angelellite (Fe₄O₃(AsO₄)₂) was studied in r²SCAN+U, where its calculated minimum direct band gap equals 2.42 eV.
SmTiO3 [Pnma] was studied in HSE, where its density equals 6.85 g/cm^3 and its ΔE vs. competing phases equals -26 meV per atom.
Within r²SCAN, Y₂Ni₁₅Cu₂ [R3̄m] is found to have a ΔHf of -0.17 eV atom⁻¹.
Within r²SCAN+U, Ca12Fe8Zr8Si3CO48 [I-4] is found to have a maximum local magnetic moment of 3.78 Bohr magnetons, a volume magnetization μ0M of 0.00 T and an energy advantage of parallel spin alignment over the best alternative arrangement of -14 meV per magnetic atom.
Ti2In2N [R-3m] was studied in r²SCAN, where its density equals 6.84 g/cm^3, its ΔE vs. competing phases equals 35 meV per atom, its cohesive energy Ec equals 4.72 eV atom⁻¹ and its DOS(EF) equals 0.56 per eV per atom.
The (010) surface of TiNb₂C₃ [Immm] was studied in r²SCAN (remark: on (010), next to C and Ti), where its r2SCAN activation energy for dissociation of adsorbed H₂ equals 0.72 eV, its activation barrier Ea for dissociative adsorption of H₂(g) calculated with the r2SCAN functional equals 0.57 eV, its r2SCAN energy of H₂ fragments coadsorbed on neighboring sites equals 0.52 eV and its DFT-r2SCAN transition-state energy for bond cleavage in H₂ equals 0.57 eV.
NdAg₃Te₃ [R3̄] was studied in r²SCAN+rVV10, where its density equals 7.24 g/cm^3 and its ΔE vs. competing phases equals 17 meV per atom.
Within derived from HSE06, and from the study of doping limits (r²SCAN+rVV10, against HSE06's band edges), Cu₂Cd₃P₁₀ [R3m] is found to have a separation of the n-type and p-type Fermi-level pinning energies of 0.33 eV.
Within r²SCANh, Al₆Ge₅ [R3̄c] is found to have a calculated minimum direct band gap of 1.30 eV, a calculated band gap with SOC of 0.96 eV and a density of 3.97 g/cm^3.
Within r²SCAN+rVV10, Sr₄Nb₅O₁₅ [C2/m] is found to have a K0 of 200 GPa.
ThNbN₃ [Cmcm] was studied in r²SCAN, where its cell volume per atom equals 15.0 A^3/atom.
Within a hydrogen-like model (on r²SCAN's band mass), interstitial Na in Ba7SrTi8O24 [I4mm] (remark: a hydrogen-like estimate) is found to have a donor level below the CBM of 0.00 eV and an ionization energy of the deepest defect level, measured from the nearer band edge of 0.00 eV.